When the unimolecular decomposition of isolated Si(NCO)⁺ to NCO and Si⁺ is calculated with ωB97M-V//ωB97X-D3(BJ) (remark: not checked against measurements), the dissociation energy at 0 K is 5.88 eV.
We ran ωB97M-V//ωB97X-D3(BJ) on MoO(NH₂)⁺ formation from gaseous MoO₂(NH₂)⁺ by neutral loss of O (remark: not checked against measurements; unsure, as CCSD(T) disagrees) and found that its dissociation energy at 0 K is 5.36 eV.
We ran ωB97M-V//ωB97X-D3(BJ) on the gas-phase dissociation In(allyl)Me2⁺ → InMe2⁺ + allyl (remark: not checked against measurements) and found that its dissociation energy at 0 K is 0.83 eV.
We ran ωB97M-V//ωB97X-D3(BJ) on the gas-phase dissociation CHF2CF2⁻ → CHF2⁻ + CF2 (parent molecule: 1,1,2,2-tetrafluoroethyl radical) (remark: not checked against measurements) and found that its dissociation energy at 0 K is 3.17 eV.
When the gas-phase dissociation SeH(OtBu)⁻ → SeH⁻ + OtBu is calculated with ωB97M-V//ωB97X-D3(BJ) (remark: not checked against measurements), the dissociation energy at 0 K is 0.70 eV.
When gas-phase elimination of an atomic chlorine anion from VOCl⁻ to leave VO is calculated with ωB97M-V//ωB97X-D3(BJ) (remark: not checked against measurements), the dissociation energy at 0 K is 2.64 eV.
When Ru(OH)₂⁺ formation from gaseous RuO(OH)₂⁺ by neutral loss of O is calculated with ωB97M-V//ωB97X-D3(BJ) (remark: not checked against measurements; a ground state's spin is unsure), the dissociation energy at 0 K is 3.85 eV.
We ran ωB97M-V//ωB97X-D3(BJ) on the gas-phase dissociation AlMe2(OEt)⁻ → AlMe(OEt)⁻ + CH3 (remark: not checked against measurements; the ion is at best metastable) and found that its dissociation energy at 0 K is 2.26 eV.